Simulation summary

LAK on r2SCAN geometries run on Ga-Zn-O in the amorphous phase (Ga:Zn at. ratio 2:1), O atom (bonded to 2 Ga and 1 Zn at 1.84 to 2.01 Å), quenched structure 5, no defects (remark: such values missed their lab check; a learned potential made the glass) finished: quadrupole coupling C_Q of ¹⁷O = 5.71 MHz
HSE06 on r2SCAN geometries run on In-Zn-O in the amorphous phase (In:Zn at. ratio 1:3), O atom (bonded to 1 In and 3 Zn; 3.99 Å from the defect) at an O vacancy with one H 3.4 Å away (charge -1; as H on metal; the missing O was bonded to 3 In and 1 Zn; the metals nearest to the vacant site are In at 1.7 Å, Zn at 2.0 Å, Zn at 2.2 Å, Zn at 2.7 Å and Zn at 3.0 Å) (remark: such values missed their lab check; a learned potential made the glass; it may ionize in a larger cell; metals trap two of the electrons, and in HSE06 such forms are almost never as stable as charge +1; the sign means little, as η is near 1) finished: quadrupole coupling C_Q of ¹⁷O = -1.33 MHz
HSE06 on r2SCAN geometries run on non-crystalline Ga2O3, O atom (bonded to 3 Ga; 3.44 Å from the defect) at interstitial H (charge -1; as a hydroxyl; nearest metals Ga at 2.4 Å, Ga at 2.4 Å, Ga at 2.9 Å, Ga at 3.3 Å and Ga at 3.4 Å) (remark: such values missed their lab check; a learned potential made the glass; metals trap two of the electrons; includes a lasting rearrangement of the glass) finished: quadrupole coupling C_Q of ¹⁷O = 5.77 MHz
LAK on r2SCAN geometries run on a-In–Ga–Zn–O with cation ratio In:Ga:Zn = 5:1:6, O atom (bonded to 2 In and 2 Ga; 3.56 Å from the defect) at an O vacancy (charge 0; the missing O was bonded to 3 In; nearest metals In at 1.5 Å, In at 2.2 Å, In at 2.6 Å, In at 3.5 Å and Zn at 3.5 Å) (remark: such values missed their lab check; a learned potential made the glass; includes a lasting rearrangement of the glass) finished: quadrupole coupling C_Q of ¹⁷O = 3.33 MHz
r2SCAN meta-GGA run on Ga-Zn-O in the amorphous phase (Ga:Zn at. ratio 1:1), O atom (bonded to 2 Ga and 2 Zn; 3.40 Å from the defect) at interstitial H (charge -1; as a hydroxyl; nearest metals Zn at 2.4 Å, Ga at 2.5 Å, Ga at 2.6 Å, Zn at 2.7 Å and Ga at 3.0 Å) (remark: such values missed their lab check; a learned potential made the glass; metals trap two of the electrons; includes a lasting rearrangement of the glass) finished: quadrupole coupling C_Q of ¹⁷O = 2.14 MHz, field-gradient asymmetry η = 0.87
HSE06 on r2SCAN geometries run on a-In–Ga–Zn–O with cation ratio In:Ga:Zn = 1:1:4, O atom (bonded to 1 Ga and 3 Zn; 3.22 Å from the defect) at interstitial H (charge -1; as a hydroxyl; nearest metals Zn at 2.3 Å, Zn at 2.5 Å, Zn at 2.5 Å, Zn at 2.6 Å and Ga at 2.9 Å) (remark: such values missed their lab check; a learned potential made the glass; it may ionize in a larger cell; metals trap two of the electrons, and in HSE06 such forms are almost never as stable as charge +1; includes a lasting rearrangement of the glass) finished: quadrupole coupling C_Q of ¹⁷O = -1.91 MHz
r2SCAN meta-GGA run on Ga-Zn-O in the amorphous phase (Ga:Zn at. ratio 1:5), O atom (bonded to 2 Ga and 1 Zn; 2.95 Å from the defect) at an O vacancy with one H 2.1 Å away (charge -1; as H on metal; the missing O was bonded to 1 Ga and 2 Zn; the metals nearest to the vacant site are Ga at 1.4 Å, Zn at 1.7 Å, Zn at 1.7 Å, Zn at 2.9 Å and Ga at 3.2 Å) (remark: such values missed their lab check; a learned potential made the glass; metals trap two of the electrons, and in HSE06 such forms are almost never as stable as charge +1; the sign means little, as η is near 1) finished: quadrupole coupling C_Q of ¹⁷O = 3.84 MHz, field-gradient asymmetry η = 0.93
HSE06 on r2SCAN geometries run on a-In–Ga–Zn–O with cation ratio In:Ga:Zn = 3:1:1, O atom (bonded to 2 In, 1 Ga and 1 Zn; 2.73 Å from the defect) at an O vacancy (charge +2; the missing O was bonded to 3 In; nearest metals In at 2.4 Å, In at 2.5 Å, In at 3.0 Å, Zn at 3.1 Å and In at 3.2 Å) (remark: such values missed their lab check; a learned potential made the glass) finished: quadrupole coupling C_Q of ¹⁷O = 2.72 MHz
r2SCAN meta-GGA run on Ga-Zn-O in the amorphous phase (Ga:Zn at. ratio 1:2), O atom (bonded to 4 Zn; 1.95 Å from the defect) at an O vacancy (charge +2; the missing O was bonded to 1 Ga and 2 Zn; nearest metals Zn at 2.1 Å, Zn at 2.1 Å, Ga at 2.5 Å, Zn at 2.9 Å and Zn at 3.3 Å) (remark: such values missed their lab check; a learned potential made the glass; includes a lasting rearrangement of the glass) finished: quadrupole coupling C_Q of ¹⁷O = -1.96 MHz, field-gradient asymmetry η = 0.32
HSE06 on r2SCAN geometries run on a-In–Ga–Zn–O with cation ratio In:Ga:Zn = 3:1:2, O atom (bonded to 2 In, 1 Ga and 1 Zn; to 3 In and 1 Ga without the defect; 2.16 Å from the defect) at an O vacancy with one H 3.6 Å away (charge -1; as H on metal; the missing O was bonded to 3 In and 1 Ga; the metals nearest to the vacant site are Zn at 1.5 Å, Ga at 1.6 Å, In at 2.5 Å, Zn at 2.8 Å and Zn at 3.5 Å) (remark: such values missed their lab check; a learned potential made the glass; it may ionize in a larger cell; metals trap two of the electrons, and in HSE06 such forms are almost never as stable as charge +1) finished: quadrupole coupling C_Q of ¹⁷O = 3.67 MHz
LAK on r2SCAN geometries run on In-Zn-O in the amorphous phase (In:Zn at. ratio 5:1), O atom (bonded to 3 In and 1 Zn; 3.48 Å from the defect) at interstitial H (charge -1; as a hydroxyl; nearest metals Zn at 2.4 Å, Zn at 2.4 Å, Zn at 2.5 Å, In at 2.5 Å and In at 3.1 Å) (remark: such values missed their lab check; a learned potential made the glass; metals trap two of the electrons, and in HSE06 such forms are almost never as stable as charge +1; includes a lasting rearrangement of the glass) finished: quadrupole coupling C_Q of ¹⁷O = 2.13 MHz
HSE06 on r2SCAN geometries run on amorphous In-Ga-Zn oxide (In:Ga:Zn = 5:1:3), O atom (bonded to 2 In and 2 Zn; to 1 In and 2 Zn without the defect; 3.80 Å from the defect) at an O vacancy holding one H (charge -1; as H on metal; the missing O was bonded to 4 In; nearest metals In at 1.7 Å, In at 1.8 Å, In at 2.2 Å, In at 2.4 Å and Zn at 3.2 Å) (remark: such values missed their lab check; a learned potential made the glass; it may ionize in a larger cell; metals trap two of the electrons, and in HSE06 such forms are almost never as stable as charge +1) finished: quadrupole coupling C_Q of ¹⁷O = -1.42 MHz
r2SCAN meta-GGA run on a-In–Ga–Zn–O with cation ratio In:Ga:Zn = 1:3:6, O atom (bonded to 1 Ga and 2 Zn; to 1 Ga and 3 Zn without the defect; 2.61 Å from the defect) at an O vacancy holding one H (charge +1; as H on metal; the missing O was bonded to 1 Ga and 3 Zn; nearest metals Zn at 1.8 Å, Zn at 1.8 Å, Zn at 2.7 Å, Zn at 2.9 Å and Ga at 2.9 Å) (remark: such values missed their lab check; a learned potential made the glass; includes a lasting rearrangement of the glass) finished: quadrupole coupling C_Q of ¹⁷O = 4.65 MHz, field-gradient asymmetry η = 0.43
r2SCAN meta-GGA run on amorphous Ga-Zn oxide (Ga:Zn = 5:1), O atom (bonded to 3 Ga; 2.68 Å from the defect) at interstitial H (charge -1; as H on metal; nearest metals Zn at 1.7 Å, Ga at 1.7 Å, Zn at 2.8 Å, Ga at 3.1 Å and Ga at 3.1 Å) (remark: such values missed their lab check; a learned potential made the glass; usually not the lowest form at this charge) finished: quadrupole coupling C_Q of ¹⁷O = 4.83 MHz, field-gradient asymmetry η = 0.52
r2SCAN meta-GGA run on InGaZnO4 (amorphous, quench rate = 3 K/ps), O atom (bonded to 1 In and 2 Ga; to 2 In and 1 Ga without the defect; 2.87 Å from the defect) at an O vacancy holding two H (charge +2; as one H on metal and a hydroxyl; the missing O was bonded to 2 In and 2 Zn; nearest metals In at 2.1 Å, In at 2.1 Å, Zn at 2.2 Å, Zn at 2.5 Å and Ga at 3.4 Å) (remark: such values missed their lab check; a learned potential made the glass) finished: quadrupole coupling C_Q of ¹⁷O = 4.68 MHz, field-gradient asymmetry η = 0.73
HSE06 on r2SCAN geometries run on amorphous In-Ga oxide (In:Ga = 2:1), O atom (bonded to 2 In and 1 Ga; 3.91 Å from the defect) at an O vacancy holding one H (charge -1; as H on metal; the missing O was bonded to 2 In and 1 Ga; nearest metals Ga at 1.8 Å, In at 2.0 Å, In at 2.4 Å, In at 3.4 Å and In at 3.5 Å) (remark: such values missed their lab check; a learned potential made the glass; it may ionize in a larger cell; metals trap two of the electrons, and in HSE06 such forms are almost never as stable as charge +1; includes a lasting rearrangement of the glass) finished: quadrupole coupling C_Q of ¹⁷O = 4.70 MHz
LAK on r2SCAN geometries run on a-In–Ga–Zn–O with cation ratio In:Ga:Zn = 2:1:1, O atom (bonded to 1 In and 2 Ga at 1.85 to 2.20 Å), quenched structure 8, no defects (remark: such values missed their lab check; a learned potential made the glass) finished: quadrupole coupling C_Q of ¹⁷O = 5.41 MHz
LAK on r2SCAN geometries run on a-In–Ga–Zn–O with cation ratio In:Ga:Zn = 2:1:3, O atom (bonded to 1 Ga and 2 Zn; 2.87 Å from the defect) at an O vacancy holding one H (charge +1; as H on metal; the missing O was bonded to 1 Ga and 2 Zn; nearest metals Ga at 1.8 Å, Zn at 1.9 Å, Zn at 2.1 Å, Zn at 2.9 Å and Ga at 3.3 Å) (remark: such values missed their lab check; a learned potential made the glass) finished: quadrupole coupling C_Q of ¹⁷O = 3.59 MHz
LAK on r2SCAN geometries run on In-Zn-O in the amorphous phase (In:Zn at. ratio 2:1), O atom (bonded to 4 In; 3.10 Å from the defect) at interstitial H (charge +1; as a hydroxyl; nearest metals Zn at 2.3 Å, In at 2.6 Å, In at 2.7 Å, In at 2.8 Å and In at 3.0 Å) (remark: such values missed their lab check; a learned potential made the glass) finished: quadrupole coupling C_Q of ¹⁷O = -2.12 MHz
HSE06 on r2SCAN geometries run on a-In–Ga–Zn–O with cation ratio In:Ga:Zn = 1:4:1, O atom (bonded to 3 Ga; 3.16 Å from the defect) at an O vacancy holding two H (charge +2; as one H on metal and a hydroxyl; the missing O was bonded to 1 In, 1 Ga and 1 Zn; nearest metals Ga at 2.0 Å, In at 2.2 Å, Zn at 2.2 Å, Ga at 3.2 Å and Ga at 3.8 Å) (remark: such values missed their lab check; a learned potential made the glass) finished: quadrupole coupling C_Q of ¹⁷O = 6.29 MHz
r2SCAN meta-GGA run on In-Ga-O in the amorphous phase (In:Ga at. ratio 1:5), O atom (bonded to 3 Ga; 3.41 Å from the defect) at interstitial H (charge -1; as a hydroxyl; nearest metals Ga at 2.6 Å, In at 2.7 Å, Ga at 2.8 Å, Ga at 3.1 Å and Ga at 3.2 Å) (remark: such values missed their lab check; a learned potential made the glass; metals trap two of the electrons, and in HSE06 such forms are almost never as stable as charge +1; includes a lasting rearrangement of the glass) finished: quadrupole coupling C_Q of ¹⁷O = 6.07 MHz, field-gradient asymmetry η = 0.32
r2SCAN meta-GGA run on amorphous In-Ga-Zn oxide (In:Ga:Zn = 3:2:1), O atom (bonded to 3 In and 1 Zn; 3.10 Å from the defect) at interstitial H (charge -1; as H on metal; nearest metals In at 1.8 Å, Zn at 2.1 Å, Ga at 2.7 Å, Zn at 3.1 Å and Ga at 3.5 Å) (remark: such values missed their lab check; a learned potential made the glass; usually not the lowest form at this charge) finished: quadrupole coupling C_Q of ¹⁷O = 2.49 MHz, field-gradient asymmetry η = 0.81
LAK on r2SCAN geometries run on a-In–Ga–Zn–O with cation ratio In:Ga:Zn = 1:2:1, O atom (bonded to 1 In and 2 Ga at 1.85 to 2.07 Å), quenched structure 6, no defects (remark: such values missed their lab check; a learned potential made the glass) finished: quadrupole coupling C_Q of ¹⁷O = 5.42 MHz
r2SCAN with semicore states run on In-Ga-O in the amorphous phase (In:Ga at. ratio 1:2), O atom (bonded to 1 In and 2 Ga at 1.80 to 2.15 Å), quenched structure 6, no defects (remark: such values missed their lab check; a learned potential made the glass) finished: quadrupole coupling C_Q of ¹⁷O = 5.48 MHz